Formula & Space group & Method & Debye temperature from elastic wave velocities [K] \\
\hline
Rb$_2$KPdCl$_6$ & I4/m & DFT-PBEsol & 152.7 \\